Simulation summary

Task: estimate the PET-OMat-S+D3(BJ) (machine-learned potential) result for tetragonal ZnLi$_{2}$SiTe$_{4}$ (space group I$\bar{4}$).
Answer: lowest Γ-point phonon frequency excluding acoustic modes (imaginary reported as negative) 42.02 1/cm

Task: estimate the DFT (PBEsol) result for tetragonal Ga$_{3}$AgSr (space group I4mm).
Answer: lowest Γ-point phonon frequency excluding acoustic modes (imaginary reported as negative) 71.41 1/cm

Q: What does PET-OMat-S+D3(BJ) (machine-learned potential) give for Al2MoO6 (space group P-31m)?
A: The lowest Γ-point phonon frequency excluding acoustic modes (imaginary reported as negative) is 256.8 1/cm.

Task: estimate the HSE06+D3 result for orthorhombic chlorine (Cl) (space group Cmce).
Answer: lowest Γ-point phonon frequency excluding acoustic modes (imaginary reported as negative) 27.47 1/cm

Q: What does rVV10 give for trigonal WNbS$_{2}$Se$_{2}$ (space group P$\bar{3}$m1)?
A: The lowest Γ-point phonon frequency excluding acoustic modes (imaginary reported as negative) is 14.27 1/cm.

Task: estimate the MACE-MPA-0 (machine-learned potential) result for monoclinic V$_{2}$HfTe$_{4}$ (space group Cm).
Answer: lowest Γ-point phonon frequency excluding acoustic modes (imaginary reported as negative) 56.54 1/cm

Task: estimate the rVV10 result for hexagonal SbB$_{2}$N$_{3}$ (space group P6$_{3}$/m).
Answer: lowest Γ-point phonon frequency excluding acoustic modes (imaginary reported as negative) -277.7 1/cm

Q: What does PET-OMat-S (machine-learned potential) give for Ti5Cd2 (space group C2/m)?
A: The lowest Γ-point phonon frequency excluding acoustic modes (imaginary reported as negative) is 97.35 1/cm.

Task: estimate the PET-MAD-S 1.6 (machine-learned potential) result for hexagonal PbTi$_{4}$C$_{2}$Se (space group P$\bar{6}$m2).
Answer: lowest Γ-point phonon frequency excluding acoustic modes (imaginary reported as negative) 55.63 1/cm

Task: estimate the PET-OMat-S (machine-learned potential) result for rhombohedral Co$_{3}$Mn$_{2}$ (space group R$\bar{3}$m).
Answer: lowest Γ-point phonon frequency excluding acoustic modes (imaginary reported as negative) 202.3 1/cm

Task: estimate the SevenNet-0 (machine-learned potential) result for trigonal MnSrTeO$_{6}$ (space group P312).
Answer: lowest Γ-point phonon frequency excluding acoustic modes (imaginary reported as negative) 111.3 1/cm

Q: What does rev-vdW-DF2 give for rhombohedral PbLa$_{2}$I$_{2}$ (space group R$\bar{3}$m)?
A: The lowest Γ-point phonon frequency excluding acoustic modes (imaginary reported as negative) is 53.25 1/cm, the strong-absorption edge at α = 10 × 10⁴ cm⁻¹ is 0.545 eV, the R(589 nm) is 28.34 %, the RI at 589 nm is 2.531, the 589 nm extinction coefficient is 1.288 and the RI at 193 nm is 1.093.

Q: What does PET-OMat-S (machine-learned potential) give for hcp magnesium (space group P6$_{3}$/mmc)?
A: The lowest Γ-point phonon frequency excluding acoustic modes (imaginary reported as negative) is 130.9 1/cm.

Q: What does PET-OMat-S (machine-learned potential) give for hexagonal Ga$_{2}$SrAs$_{2}$ (space group P6$_{3}$/mmc)?
A: The lowest Γ-point phonon frequency excluding acoustic modes (imaginary reported as negative) is 44.04 1/cm.

Q: What does PET-OMat-S (machine-learned potential) give for ordered SnS0.1Se0.1Te0.8 (space group C2/m, No. 12)?
A: The lowest Γ-point phonon frequency excluding acoustic modes (imaginary reported as negative) is -83.24 1/cm.

Q: What does DFT (PBEsol) give for Ba2GaNbO6 (space group Fm-3m)?
A: The lowest Γ-point phonon frequency excluding acoustic modes (imaginary reported as negative) is 125.6 1/cm, the relative permittivity ε$_{r}$ (electronic contribution, averaged over directions) is 5.112, the isotropically averaged refractive index n(λ → ∞) is 2.261 and the birefringence Δn (n$_{e}$ − n$_{o}$) is 0.000.